First-principles data

InGaZnO₄ (amorphous, low density, 4.75 g/cm³), In atom (bonded to 5 O at 2.05 to 2.26 Å), quenched sample no. 1, free of defects by LAK on r²SCAN geometries (remark: such values missed their lab check, which had only other elements; a learned potential made the glass) => QCC C_Q for In-115 381 MHz